rock-salt zirconium monocarbide, Zr 3d5/2 core-level photoemission by DFT-HSE06 (remark: The crystal has few states at the Fermi level, so the lifted electron may raise that level in the supercell, and the energy with it. In r2SCAN such crystals' lines lay up to 0.8 eV above those with the electron taken out) → XPS binding energy referenced to E$_{F}$ 177.95 eV
SnGe$_{7}$ in #215, Sn 3d core-level photoemission, reference: white tin, in space group 141 by DFT-r2SCAN → XPS binding energy referenced to E$_{F}$ 485.16 eV, XPS binding energy shift 0.26 eV, ΔBE (initial-state contribution) -0.03 eV, BE shift due to core-hole screening 0.28 eV
Nb$_{3}$B$_{2}$ in #127, B 1s core-level photoemission, reference: ZrB2, in space group 191 by DFT-r2SCAN → XPS binding energy referenced to E$_{F}$ 187.05 eV, XPS binding energy shift -0.85 eV, ΔBE (initial-state contribution) -0.54 eV, BE shift due to core-hole screening -0.30 eV
NbAu$_{2}$ in #191, Au 4f core-level photoemission, reference: gold, in space group 225 by DFT-r2SCAN → XPS binding energy referenced to E$_{F}$ 84.88 eV, XPS binding energy shift 0.88 eV, ΔBE (initial-state contribution) 0.95 eV, BE shift due to core-hole screening -0.07 eV